When an In atom (bonded to 5 O and 1 H; to 6 O without the defect; 1.98 Å from the defect) at an O vacancy holding one H (charge +1; as H on metal; the missing O was bonded to 3 In and 1 Ga; nearest metals In at 2.2 Å, Ga at 2.3 Å, In at 2.3 Å, In at 2.7 Å and Ga at 3.6 Å) in amorphous InGaZnO₄ is calculated with r²SCAN (remark: not checked against measurements; a learned potential made the glass; without the cell's charged background, about 0.2 eV higher per unit of positive charge; with the core hole its sign may differ), the In 1s binding energy shift without final-state effects, relative to the In average in the defect-free film is -0.10 eV and the initial-state In 1s core-level shift (CLS) from the same atom's binding energy in the pristine structure is 0.20 eV.

We ran PBEsol ΔSCF on r²SCAN+rVV10 geometries on a Si atom (in a molecule with no bond to the surface; bonded to 3 O and C) of intact adsorbed SiPh(OMe)3 on amorphous SiO₂ with a surface Si-CH₃ density of 4.1 nm⁻² (at a coverage of 0.69/nm²) (remark: its lab check passed, but had no case like this; one small patch, and a learned potential made the glass) and found that its Si 2p3/2 binding energy (referenced to the vacuum level of the adsorbate-free surface, calibrated to one measured line) is 106.29 eV and its Si 2p3/2 core-level shift with respect to the substrate line is -1.54 eV.